DFT results

| Compound | Space group | System | Method | Surface energy per unit area [J/m²] |
|---|---|---|---|---|
| BaPtAuBiSb | P21/m, No. 11 | (010) surface, film thickness 9.6 Å | DFT-r2SCAN | 0.6 |